Rh4Ir3Cu (C2/m) by r2SCAN => plasma frequency 4.27 eV, rms Fermi velocity 3.60 ×10⁵ m/s, resistivity times mean free path 10.6 ×10⁻¹⁶ Ω m², lowest plasma frequency 4.18 eV, highest plasma frequency 4.39 eV, resistivity times mean free path along best axis 10.1 ×10⁻¹⁶ Ω m²
MnPd3In2 (Cmmm) by r2SCAN => formation energy -0.55 eV per atom
Ba2MgAs2 (Cmc21) by r²SCAN+rVV10 => volume 32.2 Å³ per atom
BaAg2RuCl8 (P-1) by r²SCAN+rVV10 shifted to the HSE06 gap => refractive index at 589 nm (at 14° from a) 1.81, refractive index at 589 nm (at 13° from c) 1.89, refractive index at 589 nm (nearly perpendicular to the ac plane) 1.92
Y3RhGe3 (C2/m) by r2SCAN => plasma frequency 2.27 eV, rms Fermi velocity 3.03 ×10⁵ m/s, resistivity times mean free path 31.0 ×10⁻¹⁶ Ω m², lowest plasma frequency 2.10 eV, highest plasma frequency 2.54 eV, resistivity times mean free path along best axis 25.3 ×10⁻¹⁶ Ω m²
EuZnH4 (Pnma) by r2SCAN => electrons per atom (filled shells, H 1s) 1.3, band centre from the valence band top (filled shells, H 1s) -5.07 eV
YScCTe (P63mc) by r2SCAN => states at the Fermi level 0.14 per eV per atom
Cs2Li2RhO4 (Immm) by r²SCAN shifted to the HSE06 gap => calculated onset above band gap 0.83 eV, onset of direct absorption at 10 per μm 3.04 eV, direct absorption at 589 nm 0.23 per μm, efficiency of an ideal solar cell 0.5 μm thick by direct absorption 10.8 %
MgCd5As2Cl6 (P-3m1) by r²SCAN+rVV10 => volume 25.8 Å³ per atom
VCrMnAl (F-43m) by r2SCAN => nearest neighbours (Cr–Al) 2.57 Å, nearest neighbours (Mn–Al) 2.57 Å, nearest neighbours (V–Cr) 2.57 Å
Nd2Ir3Ge5 (Ibam) by r2SCAN => interband ε2 (0.5 eV) 61, interband ε2 (0.75 eV) 31, interband ε2 (1 eV) 21, interband ε2 (1.25 eV) 21, interband ε2 (1.5 eV) 19, interband ε2 (2 eV) 14
Na3MnH8 (I-42m) by r2SCAN => nearest neighbours (Mn–H) 1.54 Å, nearest neighbours (Na–H) 2.25 Å
La4Ni3Ge12 (Pmm2) by r2SCAN => electrons per atom (filled shells, Ge 4s) 1.4, band centre from the Fermi level (filled shells, Ge 4s) -8.53 eV, electrons per atom (filled shells, Ge 4p) 2.7, band centre from the Fermi level (filled shells, Ge 4p) -3.08 eV
Mg5Au2 (Ibam) by r2SCAN => states at Fermi level with spin-orbit coupling 0.35 per eV per atom
CeAgSi2 (Cmcm) by r2SCAN => log moment slope with log volume 1.05, hydrostatic bulk modulus 89.3 GPa
Ba2ZnGe2 (C2/m) by r2SCAN => nearest neighbours (Ge–Ge) 2.53 Å, nearest neighbours (Zn–Ge) 2.61 Å, nearest neighbours (Ba–Ge) 3.33 Å
Fe5Ga3Sn2 (Cmcm) by r2SCAN => electrons per atom (filled shells, Sn 5s) 1.4, band centre from the Fermi level (filled shells, Sn 5s) -8.22 eV, electrons per atom (filled shells, Sn 5p) 2.9, band centre from the Fermi level (filled shells, Sn 5p) -3.86 eV
Pb4O2(SO4)(OH)2 (P-1) by r²SCAN+rVV10 => shear modulus 10.2 GPa, Young's modulus 27.8 GPa, Poisson ratio 0.36, density 7.23 g/cm³, hydrostatic bulk modulus 32.0 GPa, universal anisotropy index 5.4; vs measured: density 6.9 g/cm³ (powder, given as specific gravity)
HfRh6Ge3P (P-6m2) by r2SCAN => unscreened plasma energy of free electrons 3.08 eV, least unscreened plasma energy over polarisations 3.00 eV, lowest plasmon 21.17 eV, sunlight absorbed by an opaque piece 48 %, daylight through a 10 nm film 19 %, width of hyperbolic range 0.00 eV
Pt6TlSn (P4/mmm) by r2SCAN => electrons per atom (filled shells, Pt 5d) 9.0, band centre from the Fermi level (filled shells, Pt 5d) -3.08 eV, electrons per atom (filled shells, Tl 6s) 1.4, band centre from the Fermi level (filled shells, Tl 6s) -6.89 eV, electrons per atom (filled shells, Tl 6p) 2.0, band centre from the Fermi level (filled shells, Tl 6p) -4.48 eV
Bi2TeS2 (R3m) by GW (G0W0 from r²SCAN) => calculated band gap 1.17 eV
Zr6RhZn (R-3) by r2SCAN => mean Bader charge (Zr) 0.63 e, mean Bader charge (Rh) -2.38 e, mean Bader charge (Zn) -1.38 e
RbPbCoCl5 (C2/c) by r²SCAN+U+rVV10 => field gradient Vzz (Co) -1.70 ×10²¹ V/m², field gradient's asymmetry (Co) 0.97, quadrupole coupling size (Co) 17.3 MHz, highest NQR line (Co) 3.32 MHz
Sc2Zn3Sn3 (Pmmm) by r2SCAN => mean Bader charge (Sc) 1.41 e, mean Bader charge (Zn) -0.29 e, mean Bader charge (Sn) -0.65 e
Co3OF5 (Amm2) by r²SCAN+U => electron effective mass 21.00 electron masses
La5Pt2Sb (I4/mcm), Mössbauer signal from 121Sb nuclei by r2SCAN => isomer shift against InSb (Sb) 1.41 mm/s, quadrupole coupling (Sb) 0.70 mm/s, field gradient Vzz (Sb) -1.59 ×10²¹ V/m², field gradient's asymmetry (Sb) 0.00
Pd4Au3Sb (I4/mmm) by r2SCAN => absorption of a small sphere in water (400 to 700 nm) 20 μm²/μm³, absorption of a small sphere in water (700 to 1350 nm) 5.0 μm²/μm³
Rb2GaAlTe4 (Fddd) by r²SCAN+rVV10 => field gradient Vzz (Te) -31.2 ×10²¹ V/m², field gradient's asymmetry (Te) 0.65
Fr2Cu2TiTe4 (C222) by r²SCAN+rVV10 => hole mass (along b) 0.79 m_e, hole mass (along c) 1.3 m_e, hole mass (along a) 2.2 m_e
CaYPtZn (Amm2) by r2SCAN => mean Bader basin volume (Ca) 14.6 Å³, mean Bader basin volume (Y) 17.8 Å³, mean Bader basin volume (Pt) 34.3 Å³, mean Bader basin volume (Zn) 26.7 Å³
La8ZnSi2 (C2/m) by r2SCAN => field gradient Vzz (Zn) -2.62 ×10²¹ V/m², field gradient's asymmetry (Zn) 0.24, quadrupole coupling size (Zn) 7.72 MHz, highest NQR line (Zn) 2.29 MHz, field gradient Vzz (Si) 0.95 ×10²¹ V/m², field gradient's asymmetry (Si) 0.89
YMg14Ti (Pm) by r2SCAN => elastic constant (C46) -5.1 GPa